Ba3Zr2O5(O2)2 (No. 64) by r2SCAN+rVV10 => volume 15 A^3/atom
TlTiWO5F (No. 46) by r2SCAN meta-GGA => calculated minimum direct band gap 2.33 eV
L12 Fe3Al by r2SCAN meta-GGA => volume 12 A^3/atom
Sb2O3 (No. 40) by HSE06 hybrid DFT => calculated energy band gap 4.1 eV; vs experimental value: Sb2O3 (senarmontite, Fd-3m): band gap = 4.2 eV
NH4PBr4 (No. 2) by r2SCAN+D4 => net spin moment 0.0 μ_B/atom
BaFeBO4 (No. 173) by r2SCAN+U+rVV10 => density 4.80 g cm⁻³, E_hull (compound itself excluded from the hull) 67 meV per atom
ordered K0.5Li0.5I (No. 122) by r2SCAN+rVV10 => E_form -1.5 eV atom⁻¹
Mn2Ni2GeAs (No. 115) by DFT (PBE) => net spin moment 1.2 μ_B/atom
BeSiN2 (No. 29) by HSE06 hybrid DFT => net spin moment 0.0 μ_B/atom
Ruddlesden–Popper Li2SrTa2O7 (No. 139) by r2SCAN meta-GGA => E_form -3.0 eV atom⁻¹
MgSn2F6 (P21/c) by a learned potential, at 300 K with vibrations, on a structure that the potential relaxed and DFT didn't => volume at 300 K from a machine-learned potential including vibrational effects 18.46 A^3/atom
Mg2CoH5 (No. 107) by r2SCAN meta-GGA => density 2.92 g cm⁻³, E_hull (compound itself excluded from the hull) 12 meV per atom, cohesive energy 2.77 eV atom⁻¹; vs experimental value: Mg2CoH5 (P4/nmm): density = 2.882 g/cm³